Formula, System, Method, Remark, Surface-normal component of the infrared intensity per cell [km/mol]
α-cristobalite SiO2(101) with 4.9 single silanols per nm², "band of the O-H stretch of hydrogen-bonded OH bonded to Si (the lower in wavenumber of 2 such; one mode per cell) at the reacting site after the step O-SiMe3* + SiH2(NEt2)2 → O-SiH2(NEt2)* + SiMe3(NEt2) (earlier: SiMe3(NMe2) binds at O-H and loses NMe2 as HNMe2), 1.6 nm² cell", r²SCAN+rVV10, not checked against measurements; the product may have lower forms, 610